the reaction ZrCpCl* → ZrCl* + (Cp)* on Al-terminated D023-ZrAl3(110) was studied in r2SCAN+rVV10//rev-vdW-DF2 (remark: this method puts whole depositions too far uphill), where its energy of reaction with all species adsorbed separately equals 1.22 eV. Zn on Zr's site in monoclinic ZrO2 (P21/c) (charge -1, spin 1/2, about C1 symmetry, nucleus: O with 3 Zr at 2.07 to 2.18 Å, 2.39 Å from the atom with the most spin) was studied in hybrid DFT (HSE06) (remark: this charge is never the stable one), where its isotropic ¹⁷O HFCC equals -31.2 MHz, its anisotropic ¹⁷O hyperfine coupling constant b (A∥ = a + 2b) equals -27.4 MHz, its oxygen-17 quadrupole coupling constant (QCC) equals -2.17 MHz, its EFG asymmetry (Vxx − Vyy)/Vzz equals 0.46, its atomic spin population (Voronoi partitioning) equals 0.163 electrons and its s-projected spin magnetization within the atom's PAW sphere equals 0.005 electrons. The 10 O atoms (those within 4 Å of the defect) at an O vacancy (charge 0; the missing O was bonded to 2 In and 1 Ga; nearest metals In at 1.5 Å, Ga at 1.7 Å, Zn at 2.5 Å, In at 2.7 Å and Ga at 3.0 Å) in low-density a-InGaZnO4 (ρ = 4.75 g/cm³) was studied in DFT (r2SCAN) (remark: not checked against measurements; a learned potential made the glass; includes a lasting rearrangement of the glass), where its mean O 1s ΔBE (initial state, same atoms, defective minus defect-free) equals 0.03 eV. gaseous SiMe(OEt)2 (name: diethoxo(methyl)silicon) was studied in G0W0@ωB97X-D3(BJ)//ωB97X-D3(BJ) (remark: not checked against measurements), where its binding energy of occupied level 19, counted from the highest, with levels of like energy grouped equals 17.8 eV, its binding energy of occupied level 20, counted from the highest, with levels of like energy grouped equals 20.5 eV, its binding energy of occupied level 21, counted from the highest, with levels of like energy grouped equals 22.5 eV, its binding energy of occupied level 22, counted from the highest, with levels of like energy grouped equals 24.2 eV, its binding energy of occupied level 23, counted from the highest, with levels of like energy grouped equals 30.8 eV and its binding energy of occupied level 24, counted from the highest, with levels of like energy grouped equals 31.3 eV. Al_Si near the interface of SiO2 with the polar (0001) and (000-1) faces of 4H-SiC (5.9 Å inside 4H-SiC from interface 1, where its Si face (0001) meets SiO2, site bonded to 4 C) was studied in TASK (remark: one site in one model; shallow levels aren't counted), where its thermodynamically stable charge state with EF at the 4H-SiC valence band maximum equals 0.00 e and its lowest-formation-energy charge state at the 4H-SiC conduction band minimum equals -1 e. Ni(CH2CHCH2)Cp adsorbed on Ni/Si-terminated NiSi(111) precovered with 1.9 (Cp) per nm² (1.54 nm² surface supercell) was studied in RPBE//rev-vdW-DF2 (remark: the same calculation in rev-vdW-DF2 missed its lab check on clean surfaces; the clean surface's cell may differ in width), where its coverage-induced change in adsorption energy from the clean surface (positive if weaker) equals 0.36 eV. Within binary-encounter-Bethe (BEB) theory on G0W0 levels//ωB97X-D3(BJ), gaseous GeH(OH)3 (name: trihydroxygermane) (remark: not checked against measurements) is found to have a rate coefficient for ionization by electron impact (Maxwell–Boltzmann distribution, k_BT_e = 2 eV) of 9.4e-17 m³/s, a rate coefficient for ionization by electron impact (Maxwell–Boltzmann distribution, k_BT_e = 3 eV) of 1.1e-15 m³/s, a rate coefficient for ionization by electron impact (Maxwell–Boltzmann distribution, k_BT_e = 5 eV) of 8.7e-15 m³/s and a rate coefficient for ionization by electron impact (Maxwell–Boltzmann distribution, k_BT_e = 10 eV) of 5.3e-14 m³/s. Within DFT (r2SCAN), BP (F-43m) with 6.25% of the B atoms replaced by Be (2.7×10²¹ cm⁻³) (periodically doped with neutral impurities, r2SCAN cell parameters from before doping, excluding SOC) (remark: not checked against measurements) is found to have a p/NA of 1.